GaAl2InO6 (Pm); PBEsol; mean distance from Al to its 5 nearest neighbours: 1.913 Å; mean distance from In to its 5 nearest neighbours: 2.190 Å